First-principles data

formula & symmetry & case & functional & remark & result \\
\hline
indium gallium aluminum nitride InGaAlN$_{3}$ & P3m1, No. 156 & V$_{\mathrm{N}}$ (q = 0) defect (next to 1 Al and 3 In), 36-site supercell & GGA-PBEsol & - & mean outward shift of the defect site's first shell of neighbours -0.066 Å; largest shift of a host atom 0.210 Å \\
Cd$_{3}$SSe$_{2}$ & Imm2, No. 44 & - & r²SCAN & - & volume 27.7 Å³/atom \\
Zn$_{2}$CdS$_{2}$Se & P3m1, No. 156 & Al$_{\mathrm{Cd}}$ defect, 1-in-4 replacement & GGA-PBE & doubtful: it includes the strain energy of another functional's geometry & substitution energy 0.07 eV \\
MoSeTe & R3m & sheet, 1 layer & PBE+D3(BJ) & doubtful & ionization energy 5.47 eV \\
hexagonal gallium(II) telluride & P6$_{3}$/mmc, No. 194 & 2D sheet, layer count 4 & DFT-LDA & - & cleavage energy 0.20 J/m2 \\
gold thallium iodide AuTlI$_{4}$ & P2$_{1}$/c, No. 14 & 2D sheet, layer count 2 & GGA-PBE & - & electron affinity 5.51 eV \\
(100) SnGeO$_{4}$ surface & P-42$_{1}$m, No. 113 & thickness t = 4.6 Å & HSE06@PBE & - & ionization energy 9.75 eV \\
yttrium scandium aluminum oxide Y$_{2}$ScAlO$_{6}$ & P-6m2, No. 187 & (11-20) surface plane, thickness t = 7.0 Å & GGA-PBEsol & - & ionization energy 5.14 eV \\